First-principles data

When the reaction Ru(PhEt)(Et-chd·H)* + H2 → RuH(PhEt)* + Et-chd·H2 on amorphous HfO2 surface with OH groups at a density of 6.7 nm⁻², following the adsorption step Ru(PhEt)(Et-chd) + O-H* → O-Ru(PhEt)(Et-chd·H)* (1.19 nm² supercell) is calculated with rev-vdW-DF2//r2SCAN+rVV10 (remark: not checked against measurements; a lower path may exist; one patch of a glass that a learned potential made; the precursor's own reaction is doubtful; the saddle may be that of another motion), the activation energy from the adsorbed state is 1.12 eV and the saddle-point energy relative to the isolated reactants is 0.97 eV.